Calculated properties

HSE predicts that a neutral Hf vacancy (site 2 of 2) in Hf2TiGeO8 (P2) (36-atom cell) has a mean outward shift of the defect site's first shell of neighbours of 0.265 Å and a largest shift of a host atom of 0.850 Å.
r²SCAN predicts that the neutral Sc vacancy (site 1 of 3) in Sc5CuZn4 (P4/mmm, no. 123) (40 atoms/cell) has a mean outward shift of the defect site's first shell of neighbours of -0.313 Å and a largest shift of a host atom of 0.320 Å.
r²SCAN predicts that the neutral Ba vacancy in Ba2LaCo2TaO8 (P4/mmm, no. 123) (28 atoms/cell) has a mean outward shift of the defect site's first shell of neighbours of 0.035 Å and a largest shift of a host atom of 0.168 Å.
r²SCAN gives a neutral Ru-on-Si antisite defect in VRu3Si2 (P4/mmm, no. 123) (24 atoms/cell) (remark: doubtful) a mean outward shift of the defect site's first shell of neighbours of 0.072 Å and a largest shift of a host atom of 0.115 Å.
r²SCAN predicts that the neutral Hg vacancy in AgHg2InS4 (I-42m, no. 121) (32 atoms/cell) has a mean outward shift of the defect site's first shell of neighbours of -0.192 Å and a largest shift of a host atom of 0.359 Å.
r²SCAN gives the neutral Li vacancy in RbLiCdS2 (C2/m, no. 12) (30 atoms/cell) a mean outward shift of the defect site's first shell of neighbours of 0.133 Å and a largest shift of a host atom of 0.303 Å.
GGA-PBEsol gives a neutral Ge vacancy in FeGe2 (P42/mnm) (24-atom cell) a mean outward shift of the defect site's first shell of neighbours of -0.067 Å and a largest shift of a host atom of 0.141 Å.
r²SCAN predicts that the neutral Sc vacancy in Sc3GaO (P63/mmc, no. 194) (30 atoms/cell) has a mean outward shift of the defect site's first shell of neighbours of 0.098 Å and a largest shift of a host atom of 0.150 Å.
r²SCAN predicts that the neutral F vacancy (5-fold site) in FrTl2F7 (Cmmm, no. 65) (30 atoms/cell) has a mean outward shift of the defect site's first shell of neighbours of -0.107 Å and a largest shift of a host atom of 0.615 Å.
r²SCAN gives a neutral Ge-on-Ti antisite defect (8-fold site) in ordered Zr2.5Ti2.5Ge3 (Amm2, no. 38) (32 atoms/cell) a mean outward shift of the defect site's first shell of neighbours of 0.042 Å and a largest shift of a host atom of 0.124 Å.
r²SCAN gives the neutral Zn vacancy in Zn2SnSe4 (P-42m, no. 111) (28 atoms/cell) a mean outward shift of the defect site's first shell of neighbours of -0.369 Å and a largest shift of a host atom of 0.524 Å.
r²SCAN predicts that the neutral Te vacancy in Cu3NbSe3Te (R3m, no. 160) (32 atoms/cell) has a mean outward shift of the defect site's first shell of neighbours of 0.034 Å and a largest shift of a host atom of 0.138 Å.
r²SCAN gives the neutral Ti vacancy in Ta2TiC2Si (I4mm, no. 107) (30 atoms/cell) a mean outward shift of the defect site's first shell of neighbours of 0.059 Å and a largest shift of a host atom of 0.160 Å.
r²SCAN gives a neutral Ga-on-Sc antisite defect (site 1 of 3) in Mg2Sc3GaO8 (Cm, no. 8) (28 atoms/cell) a mean outward shift of the defect site's first shell of neighbours of -0.074 Å and a largest shift of a host atom of 0.090 Å.
r²SCAN predicts that a neutral Sc-on-Zr antisite defect in ScZrTaO6 (P42nm, no. 102) (36 atoms/cell) has a mean outward shift of the defect site's first shell of neighbours of 0.013 Å and a largest shift of a host atom of 0.061 Å.
r2SCAN+rVV10 predicts that a neutral Se-on-Mo antisite defect in ordered W0.5Mo0.5Se2 (R3m, no. 160) (24 atoms/cell) has a mean outward shift of the defect site's first shell of neighbours of 0.100 Å and a largest shift of a host atom of 0.167 Å.
GGA-PBEsol gives a neutral Se-on-Sb antisite (3-fold site) in KSb2Se4 (P-1) (28-atom cell) a mean outward shift of the defect site's first shell of neighbours of 0.041 Å and a largest shift of a host atom of 0.625 Å.
r2SCAN+D3(BJ) predicts that a neutral S vacancy (next to 2 Mo and 1 W) in WTiMo2S8 (Pmm2) (24-atom cell) has a mean outward shift of the defect site's first shell of neighbours of -0.023 Å and a largest shift of a host atom of 0.038 Å.
r2SCAN+D3(BJ) predicts that the neutral Zr vacancy (site 2 of 3) in Zr3S4Te2 (P3m1, no. 156) (36 atoms/cell) (remark: doubtful: the cell, or its vacuum, may be too small for this result) has a mean outward shift of the defect site's first shell of neighbours of -0.060 Å and a largest shift of a host atom of 0.419 Å.
r²SCAN gives a neutral Tl vacancy (site 1 of 2) in KScTl2I6 (R3) (30-atom cell) a mean outward shift of the defect site's first shell of neighbours of -0.008 Å and a largest shift of a host atom of 0.645 Å.
GGA-PBEsol gives the neutral Cs vacancy in Cs2ZrO3 (Cmcm, no. 63) (36 atoms/cell) a mean outward shift of the defect site's first shell of neighbours of 0.065 Å and a largest shift of a host atom of 0.504 Å.
r²SCAN gives the neutral Yb vacancy in Yb4Bi3 (I-43d, no. 220) (28 atoms/cell) a mean outward shift of the defect site's first shell of neighbours of -0.033 Å and a largest shift of a host atom of 0.311 Å.
r²SCAN predicts that a neutral In-on-Ru antisite defect in RuIn2 (P4/mmm, no. 123) (24 atoms/cell) has a mean outward shift of the defect site's first shell of neighbours of 0.054 Å and a largest shift of a host atom of 0.271 Å.
HSE gives the neutral Se vacancy (site 2 of 2) in LiAlSe2 (Pna21, no. 33) (32 atoms/cell) a mean outward shift of the defect site's first shell of neighbours of 0.141 Å and a largest shift of a host atom of 1.034 Å.
r²SCAN gives a neutral Au-on-Ge antisite defect in BaAuGe (P63/mmc, no. 194) (24 atoms/cell) a mean outward shift of the defect site's first shell of neighbours of 0.202 Å and a largest shift of a host atom of 0.202 Å.
r²SCAN gives the neutral Nb vacancy in Hf2ZrNbN4 (Pmm2, no. 25) (32 atoms/cell) a mean outward shift of the defect site's first shell of neighbours of 0.011 Å and a largest shift of a host atom of 0.084 Å.
r²SCAN predicts that the neutral Hf vacancy (11-fold site) in Hf6NiTe2 (P31m, no. 157) (27 atoms/cell) has a mean outward shift of the defect site's first shell of neighbours of -0.048 Å and a largest shift of a host atom of 0.096 Å.
GGA-PBEsol predicts that a neutral P-on-Pt antisite defect in TmPtP (P-6m2, no. 187) (24 atoms/cell) has a mean outward shift of the defect site's first shell of neighbours of 0.090 Å and a largest shift of a host atom of 0.090 Å.
r²SCAN gives a neutral Pt vacancy in SrPtAuIn (R3m) (32-atom cell) a mean outward shift of the defect site's first shell of neighbours of -0.004 Å and a largest shift of a host atom of 0.109 Å.
r²SCAN predicts that the neutral Sb vacancy in SbVO4 (I41md, no. 109) (24 atoms/cell) has a mean outward shift of the defect site's first shell of neighbours of 0.170 Å and a largest shift of a host atom of 0.386 Å.
HSE gives the neutral Sr vacancy (next to 4 F and 5 O) in Sr2FeO3F (I4mm, no. 107) (28 atoms/cell) a mean outward shift of the defect site's first shell of neighbours of 0.174 Å and a largest shift of a host atom of 0.281 Å.
r²SCAN predicts that a neutral Rh-on-Al antisite defect in NbRh2Al (P4/mmm, no. 123) (32 atoms/cell) has a mean outward shift of the defect site's first shell of neighbours of 0.011 Å and a largest shift of a host atom of 0.033 Å.